We ran DFT (r2SCAN) on cubic Sc12Fe6Sb in Im-3 and found that its plasma frequency ωp is 1.71 eV, its rms Fermi velocity ⟨v_F²⟩^(1/2) is 1.55 ×10⁵ m/s, its resistivity–mean free path product (ρλ) is 29.8 ×10⁻¹⁶ Ω m² and its degree of spin polarization of the current is 35 %.
We ran DFT (r2SCAN) on orthorhombic Y7Pd2Se2 in Imm2 and found that its plasma frequency ωp is 1.87 eV, its rms Fermi velocity ⟨v_F²⟩^(1/2) is 2.38 ×10⁵ m/s, its resistivity–mean free path product (ρλ) is 36.0 ×10⁻¹⁶ Ω m², its smallest principal plasma frequency is 1.02 eV, its maximum Drude plasma frequency is 2.77 eV and its resistivity scaling figure of merit ρλ for the best axis is 17.8 ×10⁻¹⁶ Ω m².
We ran DFT (r2SCAN) on hexagonal AuHf4N3 in P63/mmc and found that its plasma frequency ωp is 4.02 eV, its rms Fermi velocity ⟨v_F²⟩^(1/2) is 5.40 ×10⁵ m/s, its resistivity–mean free path product (ρλ) is 17.8 ×10⁻¹⁶ Ω m², its smallest principal plasma frequency is 2.74 eV, its maximum Drude plasma frequency is 4.52 eV and its resistivity scaling figure of merit ρλ for the best axis is 14.2 ×10⁻¹⁶ Ω m².
When tetragonal Zr2IrGa2 in P4/mbm is calculated with DFT (r2SCAN), the plasma frequency ωp is 3.15 eV, the rms Fermi velocity ⟨v_F²⟩^(1/2) is 3.47 ×10⁵ m/s, the resistivity–mean free path product (ρλ) is 18.4 ×10⁻¹⁶ Ω m², the smallest principal plasma frequency is 2.64 eV, the maximum Drude plasma frequency is 3.97 eV and the resistivity scaling figure of merit ρλ for the best axis is 12.5 ×10⁻¹⁶ Ω m².
We ran DFT (r2SCAN) on Cu3Sn in Pm-3m and found that its plasma frequency ωp is 8.40 eV, its rms Fermi velocity ⟨v_F²⟩^(1/2) is 11.7 ×10⁵ m/s and its resistivity–mean free path product (ρλ) is 8.38 ×10⁻¹⁶ Ω m².
We ran DFT (r2SCAN) on hexagonal CaLaCu2 in P63/mmc and found that its plasma frequency ωp is 3.56 eV, its rms Fermi velocity ⟨v_F²⟩^(1/2) is 3.65 ×10⁵ m/s, its resistivity–mean free path product (ρλ) is 15.3 ×10⁻¹⁶ Ω m², its smallest principal plasma frequency is 3.38 eV, its maximum Drude plasma frequency is 3.90 eV and its resistivity scaling figure of merit ρλ for the best axis is 14.2 ×10⁻¹⁶ Ω m².
When Al5Si in Cm is calculated with DFT (r2SCAN), the plasma frequency ωp is 10.71 eV, the rms Fermi velocity ⟨v_F²⟩^(1/2) is 13.4 ×10⁵ m/s, the resistivity–mean free path product (ρλ) is 5.99 ×10⁻¹⁶ Ω m², the smallest principal plasma frequency is 10.24 eV, the maximum Drude plasma frequency is 11.17 eV and the resistivity scaling figure of merit ρλ for the best axis is 5.60 ×10⁻¹⁶ Ω m².
We ran DFT (r2SCAN) on rhombohedral SrMg16Al12 in R3m and found that its plasma frequency ωp is 3.83 eV, its rms Fermi velocity ⟨v_F²⟩^(1/2) is 6.21 ×10⁵ m/s, its resistivity–mean free path product (ρλ) is 22.9 ×10⁻¹⁶ Ω m², its smallest principal plasma frequency is 3.76 eV, its maximum Drude plasma frequency is 3.96 eV and its resistivity scaling figure of merit ρλ for the best axis is 22.1 ×10⁻¹⁶ Ω m².
When TaMo9 in P21/m is calculated with DFT (r2SCAN), the plasma frequency ωp is 7.01 eV, the rms Fermi velocity ⟨v_F²⟩^(1/2) is 7.69 ×10⁵ m/s, the resistivity–mean free path product (ρλ) is 8.09 ×10⁻¹⁶ Ω m², the smallest principal plasma frequency is 6.93 eV, the maximum Drude plasma frequency is 7.10 eV and the resistivity scaling figure of merit ρλ for the best axis is 7.74 ×10⁻¹⁶ Ω m².
When orthorhombic Ca2LaGa4 in Immm is calculated with DFT (r2SCAN), the plasma frequency ωp is 2.84 eV, the rms Fermi velocity ⟨v_F²⟩^(1/2) is 3.95 ×10⁵ m/s, the resistivity–mean free path product (ρλ) is 25.3 ×10⁻¹⁶ Ω m², the smallest principal plasma frequency is 1.61 eV, the maximum Drude plasma frequency is 3.51 eV and the resistivity scaling figure of merit ρλ for the best axis is 17.2 ×10⁻¹⁶ Ω m².
When orthorhombic Ba2AuZrTe5 in Cmc21 is calculated with r2SCAN+rVV10, the plasma frequency ωp is 1.58 eV, the rms Fermi velocity ⟨v_F²⟩^(1/2) is 2.81 ×10⁵ m/s, the resistivity–mean free path product (ρλ) is 59.8 ×10⁻¹⁶ Ω m², the smallest principal plasma frequency is 0.87 eV, the maximum Drude plasma frequency is 2.22 eV and the resistivity scaling figure of merit ρλ for the best axis is 33.5 ×10⁻¹⁶ Ω m².
We ran DFT (r2SCAN) on La6PdAg5 in Cmmm and found that its plasma frequency ωp is 4.28 eV, its rms Fermi velocity ⟨v_F²⟩^(1/2) is 4.98 ×10⁵ m/s, its resistivity–mean free path product (ρλ) is 13.9 ×10⁻¹⁶ Ω m², its smallest principal plasma frequency is 3.97 eV, its maximum Drude plasma frequency is 4.59 eV and its resistivity scaling figure of merit ρλ for the best axis is 12.0 ×10⁻¹⁶ Ω m².
When TaMnB2 in Pnma is calculated with DFT (r2SCAN), the plasma frequency ωp is 2.30 eV, the rms Fermi velocity ⟨v_F²⟩^(1/2) is 2.38 ×10⁵ m/s, the resistivity–mean free path product (ρλ) is 23.9 ×10⁻¹⁶ Ω m², the smallest principal plasma frequency is 1.89 eV, the maximum Drude plasma frequency is 2.51 eV and the resistivity scaling figure of merit ρλ for the best axis is 20.2 ×10⁻¹⁶ Ω m².
We ran DFT (r2SCAN) on monoclinic Sc4HfZr3 in C2/m and found that its plasma frequency ωp is 3.31 eV, its rms Fermi velocity ⟨v_F²⟩^(1/2) is 2.52 ×10⁵ m/s, its resistivity–mean free path product (ρλ) is 12.1 ×10⁻¹⁶ Ω m², its smallest principal plasma frequency is 2.99 eV, its maximum Drude plasma frequency is 3.55 eV and its resistivity scaling figure of merit ρλ for the best axis is 10.9 ×10⁻¹⁶ Ω m².
When β′-NbRu is calculated with DFT (r2SCAN), the plasma frequency ωp is 7.16 eV, the rms Fermi velocity ⟨v_F²⟩^(1/2) is 5.29 ×10⁵ m/s, the resistivity–mean free path product (ρλ) is 5.40 ×10⁻¹⁶ Ω m², the smallest principal plasma frequency is 7.15 eV, the maximum Drude plasma frequency is 7.16 eV and the resistivity scaling figure of merit ρλ for the best axis is 4.67 ×10⁻¹⁶ Ω m².
When orthorhombic Mg6Sn3Bi in Cmc21 is calculated with DFT (r2SCAN), the plasma frequency ωp is 2.19 eV, the rms Fermi velocity ⟨v_F²⟩^(1/2) is 3.83 ×10⁵ m/s, the resistivity–mean free path product (ρλ) is 43.1 ×10⁻¹⁶ Ω m², the smallest principal plasma frequency is 1.38 eV, the maximum Drude plasma frequency is 3.05 eV and the resistivity scaling figure of merit ρλ for the best axis is 24.6 ×10⁻¹⁶ Ω m².
We ran DFT (r2SCAN) on trigonal ZrRh2In2 in P-3m1 and found that its plasma frequency ωp is 4.79 eV, its rms Fermi velocity ⟨v_F²⟩^(1/2) is 5.18 ×10⁵ m/s, its resistivity–mean free path product (ρλ) is 12.3 ×10⁻¹⁶ Ω m², its smallest principal plasma frequency is 4.46 eV, its maximum Drude plasma frequency is 5.38 eV and its resistivity scaling figure of merit ρλ for the best axis is 9.08 ×10⁻¹⁶ Ω m².
When rhombohedral Y2Ru3Ge in R-3m is calculated with DFT (r2SCAN), the plasma frequency ωp is 3.60 eV, the rms Fermi velocity ⟨v_F²⟩^(1/2) is 3.49 ×10⁵ m/s, the resistivity–mean free path product (ρλ) is 14.4 ×10⁻¹⁶ Ω m², the smallest principal plasma frequency is 3.54 eV, the maximum Drude plasma frequency is 3.73 eV and the resistivity scaling figure of merit ρλ for the best axis is 14.4 ×10⁻¹⁶ Ω m².
We ran DFT (r2SCAN) on monoclinic LiLa2PtO6 in P21/c and found that its plasma frequency ωp is 0.63 eV, its rms Fermi velocity ⟨v_F²⟩^(1/2) is 0.79 ×10⁵ m/s, its resistivity–mean free path product (ρλ) is 110 ×10⁻¹⁶ Ω m², its smallest principal plasma frequency is 0.40 eV, its maximum Drude plasma frequency is 0.76 eV and its resistivity scaling figure of merit ρλ for the best axis is 82.2 ×10⁻¹⁶ Ω m².
When CeCoGe in P4/nmm is calculated with DFT (r2SCAN), the plasma frequency ωp is 2.64 eV, the rms Fermi velocity ⟨v_F²⟩^(1/2) is 2.03 ×10⁵ m/s, the resistivity–mean free path product (ρλ) is 17.0 ×10⁻¹⁶ Ω m², the smallest principal plasma frequency is 2.20 eV, the maximum Drude plasma frequency is 2.84 eV and the resistivity scaling figure of merit ρλ for the best axis is 14.4 ×10⁻¹⁶ Ω m².
We ran DFT (r2SCAN) on V5Si3N in P63/mcm and found that its plasma frequency ωp is 2.82 eV, its rms Fermi velocity ⟨v_F²⟩^(1/2) is 2.35 ×10⁵ m/s, its resistivity–mean free path product (ρλ) is 15.6 ×10⁻¹⁶ Ω m², its smallest principal plasma frequency is 2.70 eV, its maximum Drude plasma frequency is 3.04 eV and its resistivity scaling figure of merit ρλ for the best axis is 13.3 ×10⁻¹⁶ Ω m².
We ran DFT (r2SCAN) on YCo3ZnB in P6/mmm and found that its plasma frequency ωp is 3.65 eV, its rms Fermi velocity ⟨v_F²⟩^(1/2) is 3.27 ×10⁵ m/s, its resistivity–mean free path product (ρλ) is 14.7 ×10⁻¹⁶ Ω m², its smallest principal plasma frequency is 3.38 eV, its maximum Drude plasma frequency is 4.14 eV and its resistivity scaling figure of merit ρλ for the best axis is 14.1 ×10⁻¹⁶ Ω m².
When CaLaPtCu in Amm2 is calculated with DFT (r2SCAN), the plasma frequency ωp is 3.64 eV, the rms Fermi velocity ⟨v_F²⟩^(1/2) is 4.17 ×10⁵ m/s, the resistivity–mean free path product (ρλ) is 17.2 ×10⁻¹⁶ Ω m², the smallest principal plasma frequency is 2.53 eV, the maximum Drude plasma frequency is 4.23 eV and the resistivity scaling figure of merit ρλ for the best axis is 13.5 ×10⁻¹⁶ Ω m².
When orthorhombic NaPd3Ge2 in Imma is calculated with DFT (r2SCAN), the plasma frequency ωp is 2.84 eV, the rms Fermi velocity ⟨v_F²⟩^(1/2) is 5.32 ×10⁵ m/s, the resistivity–mean free path product (ρλ) is 34.8 ×10⁻¹⁶ Ω m², the smallest principal plasma frequency is 2.72 eV, the maximum Drude plasma frequency is 3.04 eV and the resistivity scaling figure of merit ρλ for the best axis is 33.8 ×10⁻¹⁶ Ω m².